Calculated properties

Calculations on the reaction O-H* + MoCl5 → O-MoCl4* + HCl at a full inhibitor layer of ethanol (bound by EtOH + OH* → C2H5O* + H2O; 3.4 per nm²) on OH-terminated amorphous SiO2 (4.1 OH nm⁻²) (1.45 nm² cell, gas at 10 Pa) with transition-state theory on optB88-vdW//r²SCAN+rVV10 (remark: not checked against measurements; one patch of a glass that a learned potential made; other bonds change too; the slab has a lower form; with estimated vibrations) yield a log10 of the net turnover frequency in s⁻¹ at 250 °C, neglecting competing reactions of -10.8, a log10 of the net turnover frequency in s⁻¹ at 400 °C, neglecting competing reactions of -8.6 and a log10 of the net turnover frequency in s⁻¹ at 550 °C, neglecting competing reactions of -7.1.